With LAK on r2SCAN geometries, we obtain for a Ga atom (bonded to 5 O; 3.87 Å from the defect) at interstitial H (charge -1; as H on metal; nearest metals In at 2.0 Å, Ga at 2.1 Å, In at 2.2 Å, Ga at 2.6 Å and Ga at 3.0 Å) in amorphous In-Ga-Zn oxide (In:Ga:Zn = 2:2:1) (remark: such values missed their lab check; a learned potential made the glass; usually not the lowest form at this charge) a ⁷¹Ga quadrupolar coupling constant C_Q of -19.6 MHz.